Formula; Symmetry; Method; Result
CuAlTeS; I212121, #24; r2SCAN shifted to the HSE06 gap; "refractive index at 589 nm (along a) 2.85; refractive index at 589 nm (along b) 2.85; refractive index at 589 nm (along c) 2.95"
NaC10NF14; P-1, #2; r2SCAN+rVV10 shifted to the HSE06 gap; "refractive index at 589 nm (at 42° from b) 1.44; refractive index at 589 nm (at 20° from a) 1.62; refractive index at 589 nm (at 24° from c) 1.69"
Fr2PuO5; P4/mmm, #123; r2SCAN+rVV10 shifted to the HSE06 gap; "refractive index at 589 nm (across c) 1.99; refractive index at 589 nm (along c) 2.12"
uranyl molybdate; P21/c, #14; r2SCAN shifted to the HSE06 gap; "refractive index at 589 nm (along b) 2.03; refractive index at 589 nm (at 42° from c) 2.04; refractive index at 589 nm (at 27° from a) 2.06"